Calculated properties

crystal	system	method	(111) surface energy γ for the lowest-energy termination at the oxygen-rich limit [J/m2]	(111) work function (most stable termination, O-rich limit) [eV]
cuprite (dicopper oxide)	face: (1 1 1), rich: O	r2SCAN+rVV10	0.76	5.24